Calculated properties

* Nb14MoIn (P4/mmm), neutral Nb vacancy (site 5 of 5), 32-atom cell: r2SCAN meta-GGA electronic density of states near the Fermi level (within about 0.4 eV) 1.029 states/eV per atom
* Pd2Zn3Al2 (C2/m): HSE06 hybrid DFT calculated band gap Eg 0.0 eV
* HgZn4STe4 (F222): r2SCAN meta-GGA 50th-percentile optical transition energy 4.618 eV
* Ag2CuAl4 (010) (Imm2), 9.6 Å thin film: r2SCAN meta-GGA surface formation energy 1.1 J/m2
* FeCo8Ni (Pm), substitutional Ag on the Fe site, 1/4 substitution: GAM (remark: doubtful: it includes the strain energy of another functional's geometry) substitution energy E_sub 1.5 eV
* VNi2Si3 (R3m): DFT-LDA electronic density of states near the Fermi level (within about 0.4 eV) 0.531 states/eV per atom
* Ru2AgCu3 (Amm2): BLYP electronic density of states near the Fermi level (within about 0.2 eV) 1.109 states/eV per atom
* WMoRu4Ir2 (Amm2), neutral Mo-on-Ir antisite, 32-atom cell, from the pure elements: HSE06 hybrid DFT (remark: doubtful: it includes the strain energy of another functional's geometry) formation energy 1.6 eV
* W2Mo3S10 (Cm), 2D sheet, 2L: rVV10 cleaving energy 0.5 J/m2
* 6H-BaRuO3 (P63/mmc): BEEF-vdW electronic density of states near the Fermi level (within about 0.4 eV) 0.677 states/eV per atom
* Pb2Sn2HgS5 (010) (Cm), 6.2 Å thin film: HISS+SOC ionization potential 5.3 eV
* TiNb4C4 (I4/m): DFT-LDA electronic density of states near the Fermi level (within about 0.2 eV) 0.489 states/eV per atom